Calculated properties

Compound	Space group	Theory	Result
HgZn3Mg2O6	C2	hybrid DFT (HSE06)	average distance from Mg to its 6 nearest neighbors 2.145 Å; average distance from Zn to its 6 nearest neighbors 2.171 Å
Mg4SrAsP7	P1	DFT (r2SCAN)	average distance from Mg to its 6 nearest neighbors 2.805 Å
Zn2MgC3N6	C2/m	DFT (r2SCAN)	average distance from Mg to its 6 nearest neighbors 2.187 Å; average distance from Zn to its 6 nearest neighbors 2.179 Å
Zn3MgGe4O12	C2	DFT (r2SCAN)	average distance from Mg to its 6 nearest neighbors 2.086 Å; average distance from Zn to its 6 nearest neighbors 2.132 Å
magnesium pyrovanadate	C2/m	DFT (r2SCAN)	average distance from Mg to its 6 nearest neighbors 2.104 Å
Mg5AsP7	Cm	DFT (r2SCAN)	average distance from Mg to its 6 nearest neighbors 2.743 Å